formula & space group & theory & optical dielectric constant calculated with r2SCAN \\
\hline
Nb$_3$Li$_3$TeO$_{12}$ & #146 & r²SCAN & 4.96 \\